{"compound": "indium tantalate(100) slab", "space_group": "Cmmm", "system": "13.5-Å-thick slab", "method": "HISS", "theoretical direct band gap [eV]": 2.879}